Simulation summary

Crystal  Space group  Case  Theory  Remark  Highest optical phonon frequency at Γ [cm^-1]
orthorhombic SnWO5  Amm2  lattice fixed to that of IrWO5  GGA-PBEsol  without LO-TO splitting  1041
rhombohedral Bi2SSe2  R-3m  -  optB86b-vdW  without LO-TO splitting  215
tetragonal MgBePb2P4  I-4  -  PET-OMAD-S (machine-learned potential)  without LO-TO splitting  555
η-AuSn4  Ccce  under uniaxial strain of +1.6% in the [100] direction, other dimensions fixed  PET-OMAD-S (machine-learned potential)  without LO-TO splitting  134
orthorhombic Hg2ZnSeTe2  Imm2  at p = 1.5 GPa  GGA-PBEsol  without LO-TO splitting  189
monoclinic Rb2CaCd2Te4  C2/m  -  r²SCAN  without LO-TO splitting  193
trigonal SrAl2Si2O8  P-3  lattice fixed to that of BaAl2Si2O8  MACE-MPA-0 (machine-learned potential)  without LO-TO splitting  1108
cubic HfPtNiGa  F-43m  -  GGA-PBEsol  without LO-TO splitting  163
rhombohedral Zr2InAs  R3m  -  HSEsol  without LO-TO splitting  287
PtHg2Zn3  P4/mmm  -  HSE  without LO-TO splitting  169
Cd4SeTe3  Amm2  -  GGA-PBEsol  without LO-TO splitting  166
orthorhombic InGa3P3As  Amm2  under uniaxial strain of +1% in the [001] direction, other dimensions fixed  HSE  without LO-TO splitting  361